Simulation summary

1. hexagonal Co (404̄1) surface in #194, unreconstructed stepped surface, (101̄0) terraces with closely spaced top two planes, PBEsol minimum-energy edge termination with 8-fold coordinated Co as its least coordinated atom: RPBE on rescaled PBEsol geometries (remark: not checked against measurements) WF 4.52 eV [experimental value: Co (phase not stated): work function 5 eV (typical literature value)]
2. tetragonal Mo1 Si2 in #139, cleavage along a (001) plane doped with Ni at Mo sites, C11b-type structure, Ni coverage 2.44 nm⁻² (1 per 4 in-plane primitive cells), neutral supercell, cut across a 1.33 Å interplanar gap, both faces Si-terminated, Ni on the post-cleavage relaxed surface: DFT (r2SCAN) WF (of the face with Ni) 4.82 eV
3. TiN in Fm-3m, (153) surface, unreconstructed, vicinal to Ti-ended (111), lowest-energy edge termination in PBEsol at midway chemical potentials, whose least coordinated atom is Ti with 3 neighbours, with 1 more N atom per period than the crystal and its terraces would have: LDA on rescaled PBEsol geometries (remark: not checked against measurements) WF 3.48 eV [experimental value: TiN (Fm-3m): work function 3.75 eV]
4. cubic Ir in #225, cleavage along a (111) plane doped with Be at Ir sites, beryllium sheet concentration 3.91/nm², equivalent to 1 in every 4 primitive planar cells, neutral supercell, split at an interlayer distance of 2.22 Å and then relaxed, Be on the exposed face: DFT (r2SCAN) WF (of the face with Be) 5.35 eV
5. hexagonal N1 Ta1 in #187, cleavage along a (101̄0) plane doped with Mo at Ta sites, WC-type structure, 2.95 Mo per nm² or 1 per 4 primitive cells of the plane, neutral cell, cut between atomic planes 1.70 Å apart, with N outermost on one side and Ta on the other, with Mo on the relaxed surface after cleaving: DFT (r2SCAN) (remark: r2SCAN probably overstates the clean faces' magnetism; the clean faces are a reconstruction, which may need heat to form) WF (of the face with Mo, on the side cut with Ta outermost) 3.98 eV